Relaxed structures from a DFT study of the aqueous cleavage of the Si-N bond of SiCl(OH)2-NHSiH3 (a cluster model of nitride with leftover Cl) by F⁻; 3 further explicit waters

They can include metastable forms and fragments. Learned potentials proposed many of the starting structures.

The reactants' complex (1 Cl, 1 F, 12 H, 1 N, 5 O and 2 Si atoms, charge -1, singlet), relaxed in B3LYP-D4 in a continuum of water:
22
pbc="F F F"
O 1.05 0.173 0.562
Si 0.055 -1.094 0.45
O -1.527 -0.772 0.294
Cl 0.598 -2.172 -1.296
N 0.321 -2.058 1.822
Si 1.622 -1.982 2.971
F 1.04 1.989 -1.143
O 0.029 0.73 -3.199
O -1.244 3.119 -0.57
O -2.309 0.807 -1.682
H 1.064 0.912 -0.144
H -1.849 -0.211 -0.476
H -0.345 -2.818 1.97
H 1.494 -3.161 3.86
H 1.571 -0.748 3.795
H 2.945 -2.014 2.296
H 0.473 1.218 -2.451
H 0.346 -0.183 -3.111
H -0.339 2.74 -0.746
H -1.322 3.15 0.395
H -2.095 1.673 -1.259
H -1.578 0.703 -2.337

The products' complex (1 Cl, 1 F, 12 H, 1 N, 5 O and 2 Si atoms, charge -1, singlet), relaxed in B3LYP-D4 in a continuum of water:
22
pbc="F F F"
O 0.806 -1.695 -2.026
Si 0.259 -2.546 -0.703
O -1.095 -1.979 0.086
Cl 1.507 -0.91 0.625
N -0.161 1.791 1.891
Si 0.692 3.217 1.384
F -0.575 -3.695 -1.606
O -1.891 0.726 -0.083
O 1.215 -3.696 0.006
O -0.185 0.972 -2.303
H 0.528 -2.095 -2.866
H -1.899 -2.464 -0.162
H -0.619 1.83 2.804
H 1.886 3.558 2.207
H 1.143 3.005 -0.012
H -0.25 4.361 1.449
H -1.364 1.178 0.626
H -1.636 -0.218 0.006
H 1.857 -3.331 0.633
H -0.818 0.986 -1.549
H 0.363 0.912 1.816
H 0.235 0.092 -2.223

An intermediate (1 Cl, 1 F, 12 H, 1 N, 5 O and 2 Si atoms, charge -1, singlet), relaxed in B3LYP-D4 in a continuum of water:
22
pbc="F F F"
O 1.116 -0.477 0.789
Si 0.46 0.374 -0.496
O -0.863 1.329 -0.135
Cl 1.844 2.241 0.252
N 1.253 0.446 -2.014
Si 0.944 -0.541 -3.403
F -0.542 -0.915 -0.986
O -2.085 0.424 2.268
O -2.19 -2.101 1.036
O 0.501 0.321 3.365
H 0.808 -1.397 0.827
H -0.615 2.23 0.123
H 1.981 1.149 -2.115
H 1.885 -0.096 -4.463
H -0.441 -0.396 -3.921
H 1.177 -1.987 -3.153
H -1.25 0.408 2.789
H -1.797 0.805 1.412
H -2.206 -1.266 1.557
H -1.668 -1.857 0.251
H 0.832 0.104 2.462
H 0.854 1.203 3.556

An intermediate (1 Cl, 1 F, 12 H, 1 N, 5 O and 2 Si atoms, charge -1, singlet), relaxed in B3LYP-D4 in a continuum of water:
22
pbc="F F F"
O 0.555 -1.886 -1.018
Si -0.195 -1.671 0.412
O 0.489 -0.926 1.732
Cl 0.669 -3.706 1.168
N -1.016 0.006 -0.023
Si -1.826 0.907 1.308
F -1.683 -2.33 0.562
O 0.651 -0.049 -2.95
O 0.748 1.72 -1.125
O 2.222 1.322 1.032
H 0.545 -1.188 -1.736
H 0.985 -1.517 2.319
H -1.694 -0.162 -0.777
H -2.444 -0.047 2.25
H -2.87 1.752 0.685
H -0.815 1.749 1.972
H -0.3 0.696 -0.461
H 1.512 -0.122 -3.387
H 0.325 2.577 -1.279
H 0.729 0.752 -2.304
H 1.69 1.548 0.209
H 1.723 0.576 1.412
